We ran DFT (LDA) on W3Co2Al3 (space group P-62m) and found that its density of states within about 0.2 eV of the Fermi level is 0.668 states/eV per atom.
When K2S3 (potassium trisulfide) (space group Cmc21) is calculated with GW (G₀W₀@r2SCAN), the theoretical band gap is 3.22 eV.
When Hg2Cd3Se5 (space group R3m) (on the lattice of Hg2Zn3Se5) is calculated with hybrid DFT (HSE06), the theoretical smallest direct gap is 0.831 eV.
When CaSiH6 (space group R-3) is calculated with DFT-PBEsol, the theoretical smallest direct gap is 2.732 eV.
We ran DFT-PBEsol on Cs2K3AuO2Te (space group P-4m2) and found that its elastic constant C33 is 52.81 GPa, its elastic constant C44 is 5.14 GPa, its Poisson's ratio (Hill average) is 0.325, its longitudinal speed of sound in a polycrystal is 2.838 km/s, its transverse speed of sound in a polycrystal is 1.446 km/s and its elastic Debye temperature is 150.6 K.
When InB2 (space group P6/mmm) is calculated with DFT-PBEsol, the density of states within about 0.2 eV of the Fermi level is 0.254 states/eV per atom and the mean Fermi velocity is 12.77 10⁵ m/s.
When Co3GaAl2 (space group I4/mmm) (I4/mmm order with 67% unlike pairs) is calculated with SCAN (remark: doubtful: it includes the strain energy of another functional's geometry), the energy relative to the P4/mmm order is -3.768 meV/atom.
When MnPd (space group P4/mmm) is calculated with PBEsol+DMFT (remark: not the ground state), the largest lasting moment of a d shell in the paramagnet is 3.935 μB and the largest instantaneous moment of a d shell is 4.021 μB.
When Ta3MoSe8 (space group Imm2) (-0.5% uniaxial strain along [100]) is calculated with r2SCAN+D3(BJ), the volume is 21.7 Å³ per atom.
We ran SevenNet-0 (machine-learned potential) on Y3Pt2Ni3 (space group P-62m) (remark: without LO-TO splitting) and found that its highest zone-center phonon frequency is 246 cm⁻¹.
When InGaZnO4 (IGZO) (space group R3m) (+3% biaxial strain in the (11-20) plane) is calculated with DFT-PBEsol, the theoretical band gap is 0.88 eV. In experiments on unstrained InGaZnO4 (phase not stated), the band gap is 3.4 eV.
When InGaS2 (space group P3m1) (on the lattice of InGaSe2) is calculated with DFT (r2SCAN), the mean electron effective mass is 0.22 electron masses.